Simulation summary

| crystal | symmetry | system | method | remark | result |
|---|---|---|---|---|---|
| Y6InBiCO | No. 216 | - | AM05 | doubtful: it includes the strain energy of another functional's geometry | Y6InBiO2–Y6InBiC2 mixing energy (Fm-3m endmembers as reference) -23.24 meV per atom |
| AuAlS2 | No. 140 | - | AM05 | - | E_f -0.5 eV/atom |
| ZrSn6 | Fm-3m | on the lattice of ZrIn6 | rSCAN | doubtful: the k-mesh, or the interpolation on it, may be too coarse | density of states N(E) averaged over approximately E_F ± 0.2 eV 0.626 states/eV per atom |
| ordered PtS0.25Se1.75 | No. 156 | - | HSE06+D3(BJ) | doubtful: it includes the strain energy of another functional's geometry | E_f -0.5 eV/atom |
| GaAl2BP4 | No. 160 | - | DFT (r2SCAN) | - | average volume per atom 18 Å3/atom |
| ZrRu4Ga3 | No. 123 | - | DFT (PBEsol) | - | C33 331.1 GPa; C44 101.3 GPa; polycrystalline Poisson's ratio ν (Hill average) 0.313; aggregate compressional wave velocity V_P 5.785 km s⁻¹; transverse elastic wave velocity in the polycrystal 3.019 km s⁻¹; elastic Debye temperature θ_D 415.3 K |
| platinum monogermanide (PtGe) | No. 129 | - | DFT (r2SCAN) | - | density of states N(E) averaged over approximately E_F ± 0.2 eV 0.152 states/eV per atom |
| Fe8B3C | No. 89 | - | DFT (PBEsol) | - | magnetic moment per atom 1.1 μB/atom |